1. intermetallic Pd3CuGa2(101) [P4/mmm], 11.7 Å film: HSE06 calculated energy gap 0.00 eV
2. Ru2GeSi [Fm-3m], Ru-site Fe, 1 in 16: HSE06 D(E) averaged from about 0.4 eV below to about 0.4 eV above E_F 0.121 states/eV per atom
3. Co3Tl2O8 (cobalt thallium oxide) [C2/m]: r²SCAN D(E) averaged from about 0.4 eV below to about 0.4 eV above E_F 0.545 states/eV per atom, near-E_F spin polarization -40.80 %, Hill shear modulus 60.03 GPa, VRH-averaged elastic modulus E 161.5 GPa, max. atomic spin moment m_s 0.324 μB, ν (Hill average) 0.345
4. Ga4Al4N7P [Cm], neutral missing N atom (site 4 of 7), 32-atom cell, from the pure elements: HSE06 (remark: doubtful: it includes the strain energy of another functional's geometry) E_form 3.93 eV
5. Pt7Cu4 [P-1], neutral Cu-on-Pt antisite (site 2 of 4), 33-atom cell, Cu-rich: HSE06 (remark: doubtful: it includes the strain energy of another functional's geometry) E_form -0.47 eV
6. BaSnGe (barium tin germanide) [P2/c]: PBEsol E_f -0.57 eV per atom
7. ZrNiSi [Imm2]: PBEsol calculated energy gap 0.00 eV
8. intermetallic Mg2PtPd [Cmmm], neutral missing Mg atom, 32-atom cell: r2SCAN+SOC D(E) averaged from about 0.4 eV below to about 0.4 eV above E_F 0.229 states/eV per atom
9. intermetallic In7Al [Fm-3m], neutral missing In atom (next to 12 In), 32-atom cell: r2SCAN+SOC (remark: doubtful) D(E) averaged from about 0.4 eV below to about 0.4 eV above E_F 0.521 states/eV per atom
10. intermetallic Ca2Ir2InSn3 [Cm]: PBEsol average volume per atom 21.8 A^3/atom
11. K2PdF3Br [Amm2]: r2SCAN+D3(BJ) average volume per atom 19.6 A^3/atom
12. Ca2Cu2AsSb(11-20) [P-6m2], 6.4 Å film: r²SCAN average nearest-neighbor distance 2.589 angstrom, distance between the top and bottom atomic planes of the slab 4.892 angstrom, shortest interatomic distance 2.339 angstrom
13. MgCd3Te3Se [R3m]: r²SCAN electron effective mass 0.13 m_e
14. Mg2Zn2S3Te [Cm], (010) surface, 10.0 Å film: HSE12 calculated minimum direct energy gap 3.635 eV
15. Ta4AuC2As(11-20) [P-6m2], 4.8 Å film: PBEsol D(E) averaged from about 0.2 eV below to about 0.2 eV above E_F 0.590 states/eV per atom
16. CeC3O6H3 [R3m], neutral O vacancy (3-fold site), 26-atom cell: HISS M_tot per cell 2 μB, max. atomic spin moment m_s 0.951 μB